{"formula": "Cu3 Li1 Mn5 O12", "sg": "I2_12_12_1", "xc": "r2SCAN+U", "largest local moment [Bohr magnetons]": 3.00, "volume magnetization μ_0M [T]": 0.83, "energy advantage of parallel spin alignment over the best alternative arrangement [meV per magnetic atom]": 15.9}
{"formula": "Fe3 O6 Ti1", "sg": "P1", "xc": "r2SCAN+U", "largest local moment [Bohr magnetons]": 3.88, "volume magnetization μ_0M [T]": 0.45, "energy advantage of parallel spin alignment over the best alternative arrangement [meV per magnetic atom]": -120.2}
{"formula": "Mg3Fe12Ni8B6", "sg": "Fm-3m", "xc": "r2SCAN meta-GGA", "largest local moment [Bohr magnetons]": 2.70, "volume magnetization μ_0M [T]": 1.31, "absolute spin polarisation at the Fermi level [%]": 57, "energy advantage of parallel spin alignment over the best alternative arrangement [meV per magnetic atom]": 71}
{"formula": "MnRhO3", "sg": "P63/mmc", "xc": "r2SCAN+U", "remark": "the magnetic order is undecided", "largest local moment [Bohr magnetons]": 3.20, "volume magnetization μ_0M [T]": 0.29}
{"formula": "Ti1 V1 Zn4", "sg": "F-43m", "xc": "r2SCAN meta-GGA", "largest local moment [Bohr magnetons]": 2.49, "volume magnetization μ_0M [T]": 0.37, "absolute spin polarisation at the Fermi level [%]": 36, "energy advantage of parallel spin alignment over the best alternative arrangement [meV per magnetic atom]": 7}
{"formula": "Cl1 Fe2 O10 P3", "sg": "C2", "xc": "r2SCAN meta-GGA", "largest local moment [Bohr magnetons]": 3.79, "volume magnetization μ_0M [T]": 0.00, "energy advantage of parallel spin alignment over the best alternative arrangement [meV per magnetic atom]": -28}
{"formula": "Co1 N4 V1 W1", "sg": "P3m1", "xc": "r2SCAN meta-GGA", "largest local moment [Bohr magnetons]": 1.14, "volume magnetization μ_0M [T]": 0.00, "energy advantage of parallel spin alignment over the best alternative arrangement [meV per magnetic atom]": -169}
{"formula": "B4 Mn4 Ta1 W2", "sg": "I4/mmm", "xc": "r2SCAN meta-GGA", "largest local moment [Bohr magnetons]": 1.90, "volume magnetization μ_0M [T]": 0.78, "absolute spin polarisation at the Fermi level [%]": 36, "energy advantage of parallel spin alignment over the best alternative arrangement [meV per magnetic atom]": 7.3}
{"formula": "Cr1 F5 Sc1", "sg": "C2/m", "xc": "r2SCAN+U", "largest local moment [Bohr magnetons]": 3.05, "volume magnetization μ_0M [T]": 0.00, "energy advantage of parallel spin alignment over the best alternative arrangement [meV per magnetic atom]": -17}
{"formula": "La2 Ni1 O5", "sg": "Cm", "xc": "r2SCAN+U", "remark": "the magnetic order is undecided", "largest local moment [Bohr magnetons]": 1.42, "volume magnetization μ_0M [T]": 0.12, "absolute spin polarisation at the Fermi level [%]": 49, "energy advantage of parallel spin alignment over the best alternative arrangement [meV per magnetic atom]": 2}
{"formula": "BaOsO3", "sg": "P63/mmc", "xc": "r2SCAN meta-GGA", "largest local moment [Bohr magnetons]": 0.57, "volume magnetization μ_0M [T]": 0.00, "absolute spin polarisation at the Fermi level [%]": 0.00, "energy advantage of parallel spin alignment over the best alternative arrangement [meV per magnetic atom]": -10}
{"formula": "NbV2O6", "sg": "P21", "xc": "r2SCAN+U", "largest local moment [Bohr magnetons]": 1.47, "volume magnetization μ_0M [T]": 0.36, "energy advantage of parallel spin alignment over the best alternative arrangement [meV per magnetic atom]": 3}
{"formula": "Ga1 Hf2 In1 Mn6 Zr2", "sg": "R-3m", "xc": "r2SCAN meta-GGA", "remark": "the magnetic order is undecided", "largest local moment [Bohr magnetons]": 3.49, "volume magnetization μ_0M [T]": 0.00, "absolute spin polarisation at the Fermi level [%]": 0.00, "energy advantage of parallel spin alignment over the best alternative arrangement [meV per magnetic atom]": -45}
{"formula": "Co1 N4 Nb1 Sr3", "sg": "Pnna", "xc": "r2SCAN meta-GGA", "largest local moment [Bohr magnetons]": 1.70, "volume magnetization μ_0M [T]": 0.00, "energy advantage of parallel spin alignment over the best alternative arrangement [meV per magnetic atom]": -3}
{"formula": "Fe1 Ge3 Ni2", "sg": "Pnma", "xc": "r2SCAN meta-GGA", "largest local moment [Bohr magnetons]": 1.91, "volume magnetization μ_0M [T]": 0.00, "absolute spin polarisation at the Fermi level [%]": 0.00, "energy advantage of parallel spin alignment over the best alternative arrangement [meV per magnetic atom]": -62}
{"formula": "Cr3 Li1 N4", "sg": "P6_3/mmc", "xc": "r2SCAN meta-GGA", "largest local moment [Bohr magnetons]": 0.74, "volume magnetization μ_0M [T]": 0.00, "absolute spin polarisation at the Fermi level [%]": 0.00, "energy advantage of parallel spin alignment over the best alternative arrangement [meV per magnetic atom]": -11}
{"formula": "Fe1 La2 S4", "sg": "Pbam", "xc": "r2SCAN+rVV10", "largest local moment [Bohr magnetons]": 3.42, "volume magnetization μ_0M [T]": 0.00, "energy advantage of parallel spin alignment over the best alternative arrangement [meV per magnetic atom]": -123}
{"formula": "Ge4 Rh2 Sr1", "sg": "P4/mmm", "xc": "r2SCAN meta-GGA", "remark": "the magnetic order is undecided", "largest local moment [Bohr magnetons]": 0.54, "volume magnetization μ_0M [T]": 0.00, "absolute spin polarisation at the Fermi level [%]": 0.00, "energy advantage of parallel spin alignment over the best alternative arrangement [meV per magnetic atom]": -3}
{"formula": "Cr3 O5", "sg": "C2/c", "xc": "r2SCANh", "largest local moment [Bohr magnetons]": 2.25, "volume magnetization μ_0M [T]": 0.00, "energy advantage of parallel spin alignment over the best alternative arrangement [meV per magnetic atom]": -2}
{"formula": "F2 Li1 O2 V2", "sg": "I4_1md", "xc": "r2SCAN+U", "largest local moment [Bohr magnetons]": 1.80, "volume magnetization μ_0M [T]": 0.00, "energy advantage of parallel spin alignment over the best alternative arrangement [meV per magnetic atom]": -14}
{"formula": "Bi1 Cr2 I3", "sg": "C2/m", "xc": "r2SCAN+rVV10", "largest local moment [Bohr magnetons]": 3.72, "volume magnetization μ_0M [T]": 0.00, "absolute spin polarisation at the Fermi level [%]": 0.00, "energy advantage of parallel spin alignment over the best alternative arrangement [meV per magnetic atom]": -12.3}
{"formula": "Cs1 Fe1 Se2", "sg": "C2/c", "xc": "r2SCAN meta-GGA", "largest local moment [Bohr magnetons]": 3.51, "volume magnetization μ_0M [T]": 0.00, "energy advantage of parallel spin alignment over the best alternative arrangement [meV per magnetic atom]": -373}
{"formula": "Bi1 O7 Ru1 Ta1", "sg": "P-1", "xc": "r2SCAN+rVV10", "largest local moment [Bohr magnetons]": 0.84, "volume magnetization μ_0M [T]": 0.00, "energy advantage of parallel spin alignment over the best alternative arrangement [meV per magnetic atom]": -33}
{"formula": "InAlNbSe5", "sg": "P1", "xc": "r2SCAN+rVV10", "largest local moment [Bohr magnetons]": 0.31, "volume magnetization μ_0M [T]": 0.00, "absolute spin polarisation at the Fermi level [%]": 0.00, "energy advantage of parallel spin alignment over the best alternative arrangement [meV per magnetic atom]": -9}
{"formula": "Mn1 Pr2 Te5 Tl1", "sg": "C2/m", "xc": "r2SCAN meta-GGA", "remark": "4f moments left out", "largest local moment [Bohr magnetons]": 4.30, "volume magnetization μ_0M [T]": 0.00, "energy advantage of parallel spin alignment over the best alternative arrangement [meV per magnetic atom]": -36}
{"formula": "Al2 S6 Ta1 Zn1", "sg": "P1", "xc": "r2SCAN+rVV10", "largest local moment [Bohr magnetons]": 0.10, "volume magnetization μ_0M [T]": 0.00, "absolute spin polarisation at the Fermi level [%]": 47, "energy advantage of parallel spin alignment over the best alternative arrangement [meV per magnetic atom]": 6}
{"formula": "Co4Pt3Sb", "sg": "R-3m", "xc": "r2SCAN meta-GGA", "largest local moment [Bohr magnetons]": 2.06, "volume magnetization μ_0M [T]": 0.00, "absolute spin polarisation at the Fermi level [%]": 0.00, "energy advantage of parallel spin alignment over the best alternative arrangement [meV per magnetic atom]": -6}
{"formula": "Nb3Mn2Pd", "sg": "I41/amd", "xc": "r2SCAN meta-GGA", "largest local moment [Bohr magnetons]": 3.38, "volume magnetization μ_0M [T]": 0.00, "absolute spin polarisation at the Fermi level [%]": 0.00, "energy advantage of parallel spin alignment over the best alternative arrangement [meV per magnetic atom]": -126}
{"formula": "MnAl2O5", "sg": "C2/c", "xc": "HSE06 hybrid DFT", "remark": "the magnetic order is undecided", "largest local moment [Bohr magnetons]": 2.58, "volume magnetization μ_0M [T]": 0.00}
{"formula": "C2 Mn2 Y1 Zr1", "sg": "P-4m2", "xc": "r2SCAN+rVV10", "largest local moment [Bohr magnetons]": 2.70, "volume magnetization μ_0M [T]": 0.00, "absolute spin polarisation at the Fermi level [%]": 0.00, "energy advantage of parallel spin alignment over the best alternative arrangement [meV per magnetic atom]": -138}
{"formula": "In2 Nb1 V5", "sg": "P-4m2", "xc": "r2SCAN meta-GGA", "remark": "the magnetic order is undecided", "largest local moment [Bohr magnetons]": 1.71, "volume magnetization μ_0M [T]": 0.07, "absolute spin polarisation at the Fermi level [%]": 8, "energy advantage of parallel spin alignment over the best alternative arrangement [meV per magnetic atom]": -84}
{"formula": "Be1 O9 V4", "sg": "P4/n", "xc": "r2SCANh", "largest local moment [Bohr magnetons]": 0.69, "volume magnetization μ_0M [T]": 0.00, "energy advantage of parallel spin alignment over the best alternative arrangement [meV per magnetic atom]": -37}